Calculated properties

NaLiSeO4 (space group I-4), (100) surface, 10.5 Å film by TASK → electron affinity 1.73 eV
NiNbHfSi<sub>2</sub> (space group C2/m, No. 12), cobalt at the nickel position, 1 out of 6 by PBEsol → D(E) averaged from about 0.4 eV below to about 0.4 eV above E<sub>F</sub> 0.540 states/eV per atom
GaRb<sub>4</sub>I<sub>5</sub> (100) surface (space group I4, No. 79), 16.9 Å slab by PET-OMat-S (machine-learned potential) → surface formation energy 0.08 J m⁻²
strontium zinc tungstate (Sr<sub>2</sub>ZnWO<sub>6</sub>) (space group I4/m, No. 87), (100)-oriented surface, 5.5 Å slab by LDA → valence band maximum below the vacuum level 4.90 eV
AlInScY (space group F-43m, No. 216), neutral aluminum on the yttrium site, 32-atom cell, chemical potentials of the pure elements by PET-OMAD-S (machine-learned potential) → ΔE<sub>f</sub> 1.18 eV
Mo<sub>5</sub>Nb<sub>4</sub> (space group I4/mmm, No. 139) by PBEsol → D(E) averaged from about 0.4 eV below to about 0.4 eV above E<sub>F</sub> 0.591 states/eV per atom
ilmenite-type ZnTiO3 (space group R-3), Pd substituting for Zn, 1 in 8 by r²SCAN+D3(BJ) → total magnetization of the cell 2 Bohr magnetons, highest spin magnetic moment among all atomic sites 1.288 Bohr magnetons
HgCd<sub>2</sub>Te<sub>3</sub> (100) surface (space group Pmn2<sub>1</sub>, No. 31), 6.9 Å slab by HSE06 → mean NN distance 2.789 Å, film thickness t from the outermost nuclear positions 5.023 Å, shortest interatomic distance 2.768 Å
Zr<sub>8</sub>C<sub>4</sub>O (space group P-4m2, No. 115), silicon at the carbon position (site 3 of 3), 1 out of 8 by r2SCAN → lattice constant a 4.697 Å, c 9.682 Å, average distance from the impurity site to the 6 nearest atoms 2.481 Å, relative change in mean atomic volume 3.712 %
cesium tetraiodoferrate(III) (CsFeI<sub>4</sub>) (space group P2<sub>1</sub>/c, No. 14), tellurium at the iodine position (site 4 of 4), 1 out of 16 by r²SCAN+rVV10 (remark: not the ground state) → total magnetization of the cell 19 Bohr magnetons, highest spin magnetic moment among all atomic sites 3.717 Bohr magnetons
Y3ScAl4O12 (space group Pm) by PBEsol → incompressibility 207 GPa
Al<sub>4</sub>Ni<sub>2</sub>CoRu (space group P4/mmm, No. 123), indium at the ruthenium position, 1 out of 4 by PBEsol → substitution energy 3.31 eV